Formula  Space group  Case  Functional  Remark  Result
clean amorphous InGaZnO₄ surface  -  surface In atom (bonded to 3 O; 1.3 Å below the adsorbate-free surface's top heavy atom) beside reacted Si2H6 (split into H3OSi (with O from the slab, with no bond to the surface) and SiH3 (on O)), coverage 0.86 × 10¹⁴ cm⁻²  r2SCAN+rVV10  one small patch, and a learned potential made the glass; other products may be lower  distance from In to its nearest bonded O neighbour 2.02 angstrom; length of the longest indium–oxygen bond 2.28 angstrom
free-standing HfO₂ slab (parent phase: polar orthorhombic Pca21, orientation: (010), cation layers: 6)  -  c-axis polarization, 2 NH₃ added to each side of the slab, in-plane cell area 26 Å²  r2SCAN on r2SCAN+rVV10 geometries  not checked against measurements; sensitive to the arrangement of H  magnitude of the vacuum-level step across the film 0.01 eV
I-precovered Ru(0001) (2.5 I per nm²) with adsorbed PF₃  -  A = 1.59 nm²  rev-vdW-DF2  the layer rearranges into a lower form than its reference; the search may have missed a lower arrangement of the layer  net QTAIM charge on the adsorbate -0.13 e; change in surface work function after adsorption 0.15 eV; maximum harmonic vibrational wavenumber of the adsorbate 790 cm^-1
α-cristobalite SiO₂(101) with a single-silanol density of 4.9 nm⁻²  -  band of the torsion of OH bonded to Si (one mode per cell) at the reacting site before the step O-HfCl3* + H2S → O-HfCl2(SH)* + HCl (earlier: HfCl4 binds at O-H and loses Cl as HCl), simulation cell of 1.6 nm²  GGA-PBEsol  such values missed their lab check in r2SCAN+rVV10  wave number (harmonic) 529 cm^-1
CaPtAl  Pnma  after r2SCAN structural relaxation, unit cell with b < a < c  r2SCAN+SOC + Boltzmann transport with a constant mean free path  the same calculation in r2SCAN missed its lab check; the mean Hall coefficient's sign depends on the scattering that is assumed; so anisotropic that a polycrystal's value can lie far from the mean  ordinary low-field Hall coefficient RH for B ∥ a at 295 K (negative for electrons) 2.45 ×10⁻¹⁰ m³/C; ordinary Hall coefficient R0 at 295 K in a weak field parallel to b (negative for electron-like carriers) -7.01 ×10⁻¹⁰ m³/C; ordinary Hall resistivity per unit field ρH/B at 295 K for weak B along c (negative for electron-like conduction) 2.65 ×10⁻¹⁰ m³/C; directional mean of the ordinary Hall coefficient for ωcτ ≪ 1 at 295 K (RH < 0 for electrons) -0.639 ×10⁻¹⁰ m³/C
(0001) graphite surface  -  one impact of a neutral 5 eV Ar atom, θi = 45° from the normal, impact parameters b1 = 2.00 Å and b2 = 1.01 Å (both top-layer C), Ts = 0 K, depth = 0 at the topmost host atom, negative above  r2SCAN molecular dynamics  the total energy wasn't well conserved; one trajectory, not a mean  slab kinetic energy at 1.3 fs 0.00 eV; slab kinetic energy at 15.6 fs 0.01 eV; slab kinetic energy at 28.6 fs 0.04 eV; slab kinetic energy at 44.2 fs 0.23 eV; slab kinetic energy at 52 fs 0.51 eV; slab kinetic energy at 62.4 fs 1.01 eV
diamond-cubic germanium  Fd3̄m  Te_Ge center, q = +2, defect density 1×10²⁰ cm⁻³, without phonon-carrier scattering  HSE06 (partly with r2SCAN force constants) + T-matrix and Boltzmann transport  the same calculation in r2SCAN missed its lab check on dopants that give free carriers; from a small supercell, whose images affect the defect strongly  lattice thermal conductivity (LTC) at T = 200 K 69.6 W/m-K; lattice thermal conductivity (LTC) at T = 400 K 37.0 W/m-K; lattice thermal conductivity (LTC) at T = 600 K 25.3 W/m-K
gas-phase dissociation TaMeCl4 → TaMeCl3 + Cl  -  -  B2GP-PLYP-D3(BJ)//ωB97X-D3(BJ)  not checked against measurements  D_0 3.94 eV